DFT results

* aqueous-phase [Au(NH3)(OH)(H2O)2]2+, square planar, spin multiplicity 1: ωB97M-V/SMD//B3LYP-D4 with 12 explicit outer waters intrinsic atomic orbital charge summed over the explicit outer waters 0.61 e
* amorphous Si3N4 with 4.3×10¹⁴ cm⁻² NH2 and 4.3×10¹⁴ cm⁻² NH, reaction [C5HF6O2]* + Mo(CO)6 → [C5HF6O2]Mo(CO)5* + CO at a full inhibitor layer of hexafluoroacetylacetone (enol) (bound by Hhfac + NH2* → C5HO2F6* + NH3; 1.7 per nm²), 1.16 nm² slab cell, gas phase at 10 Pa: transition-state theory on r2SCAN+rVV10 (remark: not checked against measurements; its edge-sharing tetrahedra may be unusually reactive; one patch of a glass that a learned potential made; the slab has a lower form; with estimated vibrations) Arrhenius activation energy at 250 °C, relative to the adsorbed state 1.62 eV, log10 of the frequency factor for reaction of the adsorbed molecule in s⁻¹ at 250 °C 12.2, log10 of the surface reaction rate constant relative to the adsorbed state, k in s⁻¹, T = 250 °C -3.4, lg(k_rev/s⁻¹), T = 250 °C 7.5, log10 of the reaction probability at 250 °C -15.8
* Zr4Al3 (P6/mmm), Al on Zr's site, site of multiplicity 2 and symmetry 6mm: PBEsol + dilute-defect thermodynamics (remark: not checked against measurements) effective formation energy at 300 °C in the stoichiometric crystal 1.53 eV, Arrhenius formation energy at 300 °C in Al-rich material (0.2 at.% excess Al) 0.11 eV, Arrhenius formation energy at 300 °C in Zr-rich material (0.2 at.% excess Zr) 2.94 eV
* α-quartz silicon(IV) oxide, fluorine–fluorine complex (F_O–F_O), charge -1, spin 1/2, about C1 symmetry, nucleus: Si with 1 F at 1.65 Å, 2 O at 1.70 Å and 1 Si at 2.35 Å, part of the defect and with the most spin: PBEsol on HSE06 geometries (remark: this charge is never the stable one) Voronoi spin population of the atom 0.411 electrons
* Cl in place of one Cu atom 5.4 Å below the Cu(100) surface: rev-vdW-DF2 (remark: this method missed its lab check on pure metals) substitution energy of Cl for Cu (Cl referenced to gas-phase HCl minus ½ H2, Cu to solid Cu) 2.09 eV
* amorphous ternary oxide containing indium and zinc in a mole ratio of 2 to 1, In atom (with a share of the trapped electrons; neighbours O at 2.09, 2.11 and 2.18 Å; nearest metal In at 3.06 Å; 2.81 Å from the defect) at interstitial H (charge -1; as a hydroxyl; nearest metals Zn at 2.5 Å, Zn at 2.6 Å, In at 2.6 Å, In at 2.6 Å and In at 2.8 Å): r2SCAN ΔSCF (remark: not checked against measurements; a learned potential made the glass; it may ionize in a larger cell; metals trap two of the electrons, and in HSE06 such forms are almost never as stable as charge +1; includes a lasting rearrangement of the glass; without the cell's charged background, about 0.2 eV higher per unit of positive charge) In 3d core-level binding energy shift relative to the In average in the defect-free film -0.14 eV
* freestanding ZrO2 membrane with (100) faces and 6 cation layers, derived from the cubic Fm-3m polymorph, adsorbate-free, no symmetry breaking allowed: r2SCAN+rVV10 (remark: not checked against measurements; keeps its phase only while its symmetry is held) CN_eff (cation layer 1 from the surface, two-face average) 5.3, CN_eff (cation layer 2 from the surface, two-face average) 7.7, CN_eff (cation layer 3 from the surface, two-face average) 7.9
* wurtzite AlN with 4.17% Li and 8.33% Si on the cation sublattice, fully relaxed, single Al42Si4Li2N48 SQS: r2SCAN+rVV10 ECN(Al) 3.9, average length of bonds to Al 1.884 angstrom, ECN(Si) 4.0, average length of bonds to Si 1.770 angstrom, ECN(Li) 3.8, average length of bonds to Li 1.997 angstrom